## half-Heusler ScPtSb, hafnium substituting for scandium, 1 out of 16
DFT-PBE results
remark: doubtful: it includes the strain energy of another functional's geometry
substitution energy: 1.4 eV